Simulation summary

LAK on r²SCAN geometries predicts that a hydroxyl's H at an O vacancy holding two H (charge +2) in amorphous In-Ga oxide (In:Ga = 1:1) (remark: such values missed their lab check, which had only other elements; a learned potential made the glass; some sites aren't minima in HSE06) has a size of the quadrupole coupling C_Q of ²H (mean over 4 sites) of 0.242 MHz, a size of the quadrupole coupling C_Q of ²H (lowest of 4 sites) of 0.187 MHz, a size of the quadrupole coupling C_Q of ²H (highest of 4 sites) of 0.284 MHz and a scatter (1σ) of the size of the quadrupole coupling C_Q of ²H (over 4 sites) of 0.040 MHz.
DFT-HSE06 gives H interstitial in amorphous In2O3 (realization no. 7 of the 180-atom cell, electron chemical potential at the CBM, atomic reference ½H2) (remark: a learned potential made the glass; not checked against measurements) a formation energy at the most stable site (charge -1, counting only the hydride at -1) of 1.23 eV.
DFT-HSE06 predicts that V_Si in hafnon (HfSiO4) (spin magnetic moments of 3 and 2 μB in charge states +1 and 0, respectively) (remark: the same atoms are lower as another defect; the spin is unsure; the carrier changes its orbital on the way; a real capture probably passes through an excited state; such barriers missed their lab check, and real ones can be far lower) has a Marcus capture barrier (hole capture at charge 0) of 0.01 eV.
PBEsol ΔSCF on r²SCAN+rVV10 geometries gives an O atom (in ClMoO2; bonded to Mo, and to Pt of the surface) of the adsorbed product of the step MoO2Cl2 → MoO2Cl* + Cl* on bare (111)-oriented platinum surface (adsorbate coverage of 0.94 per nm²) (remark: its lab check passed, but had no case like this; the program warned about the relaxation's electronic state; the product may have lower forms) a core-level O 1s binding energy (from the Fermi level, calibrated to one measured line) of 529.99 eV.
DFT-r2SCAN predicts that an O atom (neighbours Ga at 1.91 Å (which has 3 O), Zn at 1.95 Å (3 O), Zn at 1.97 Å (4 O), In at 2.35 Å (5 O); 2.85 Å from the defect) at an O vacancy (charge +1; the missing O was bonded to 1 In, 2 Ga and 1 Zn; nearest metals Ga at 1.9 Å, Ga at 2.1 Å, In at 2.3 Å, Zn at 2.5 Å and Ga at 2.9 Å) in InGaZnO4 in a low-density amorphous state at 4.75 g/cm³ (remark: a learned potential made the glass; this form is never the stable one in HSE06) has a net s spin on the atom (in its PAW sphere) of 0.010 electrons and a net p spin on the atom (in its PAW sphere) of 0.035 electrons.
transition-state theory on optB88-vdW//r²SCAN+rVV10 gives the reaction Hf(NMe2)4 → C8H23HfN4* + H* (by C-H scission; Hf(NMe2)4 = tetrakis(dimethylamido)hafnium) at a full inhibitor layer of ethanol (bound by EtOH → C2H5O* + ½ H2; 4.7 per nm²), less one molecule per cell, on Cu (111), bare (A = 1.48 nm², P = 10 Pa) (remark: not checked against measurements; assumes that the H is carried off; from a constrained structure, not a true saddle; the inhibitors move aside, over an unknown barrier; with estimated vibrations) a log10 of the net rate per site in s⁻¹, ignoring competing reactions (150 °C) of -9.5, a log10 of the net rate per site in s⁻¹, ignoring competing reactions (250 °C) of -8.8 and a log10 of the net rate per site in s⁻¹, ignoring competing reactions (350 °C) of -8.2.
rev-vdW-DF2 gives dissociation of adsorbed Al(C2H5)3F into adsorbed Al(C2H5)3 and an adsorbed F atom on Al-terminated γ-TiAl(110) (remark: this method puts whole depositions too far uphill) a reaction energy (each species adsorbed separately) of 0.30 eV.
DFT-r2SCAN gives the Σ3 (111)[1-10] symmetric tilt grain boundary in bcc Mo (pulled along its normal at 0 K with the lateral lattice held, 30-site bicrystal 4.5 Å across at its narrowest with boundaries 14 Å apart, 520 eV cutoff) a mean lateral stress (at the highest normal stress, tension positive) of 25.9 GPa and a shear stress on the boundary plane (at the highest normal stress) of 0.0 GPa.
optB88-vdW//rev-vdW-DF2 predicts that the reaction Al(CH3)3* → Al(CH3)2* + CH3* on Al/Ni-terminated NiAl(110) precovered with 2.4 acac per nm² (1.64 nm² cell, acac: acetylacetonate) (remark: the same calculation in rev-vdW-DF2 missed its lab check on clean surfaces' barriers; the clean surface's cell may differ in width) has an energy of the transition state less that on the clean surface, both relative to the gas of 0.34 eV.
r²SCAN+rVV10 predicts that one Pd atom on free-standing monolayer 1H-WSe2 with one Se vacancy in the upper face (where it lands from above) (remark: this method missed its lab check) has a height above the sheet's mid-plane of 1.86 Å.
DFT-r2SCAN predicts that Ag_Ti in Ti2N (No. 136) (chemical-potential range limited by precipitation of the pure elements or by vacancies forming spontaneously, without other compounds as competing phases) (remark: not checked against measurements) has a solution energy (Ti-rich, Ag from bulk Ag) of 4.25 eV and a solution energy (N-rich, Ag from bulk Ag) of 2.05 eV.
RPBE + Boltzmann transport with electron-phonon scattering gives LiNi2Si (No. 225) (remark: the same calculation in r2SCAN missed its lab check) a phonon-limited resistivity at 295 K of 6.87 μΩ cm and an electron mean free path at 295 K, as ρλ over the phonon-limited resistivity of 9.52 nm.